Computed values

MACE-MPA-0 (machine-learned potential) run on ScB7N8 [Imm2] (remark: doubtful: it includes the strain energy of another functional's geometry) finished: formation energy = -0.80 eV/atom
DFT-PBEsol run on AlGaN2 [Pmc21] finished: formation energy = -1.07 eV/atom
DFT (LDA) run on MgSn3O4 [Cm] (remark: doubtful: it includes the strain energy of another functional's geometry) finished: formation energy = -1.69 eV/atom
rev-vdW-DF2 run on Cr2OTeI2 [Pmm2] finished: formation energy = -0.53 eV/atom